Computed values

Formula & Symmetry & System & Functional & Remark & on-site magnetic moment of Rh in the -2 charge state, integrated over the PAW sphere [μ_B] \\
\hline
ordered Hf₀.₅Zr₀.₅O₂ & No. 4 & point defect Rh_Zr, alloy with ordered site occupancies & r2SCAN meta-GGA & the spin is unsure & 0.84 \\